Calculated properties

Calculations on Aurivillius-phase CaBi2Ta2O9 in Cmc21 with HSE06 yield a net moment of 0.00 μB/atom.

Calculations on CsTe4 in P21/c with HSE06 yield a calculated least direct gap of 1.09 eV, a density of 5.03 g/cm³ and an energy above competing phases of -8 meV/atom.

With Meep, on r²SCAN+rVV10, we obtain for Ir2SnSb in P-6m2 a contrast of the mask's dense lines of 93.7 % and a mask's difference in best focus between two pitches of 7.2 nm.

Calculations on Sc3MgC4(101) surface in Immm with r2SCAN yield a work function of 3.09 eV.

With rev-vdW-DF2, we obtain for CaZnSn in P63/mmc an energy of formation of -0.53 eV/atom.

Calculations on Gd2ZrO5(013) surface in P21/c with r2SCAN yield a surface energy of 1.06 J/m2.

Calculations on the (112) surface of Nd2Rh2Pd4B in P4/mmm with r2SCAN yield a work function of 4.08 eV.

Calculations on VCrB2 in Amm2 with linear response in r²SCAN yield an electron-phonon coupling λ of 0.47.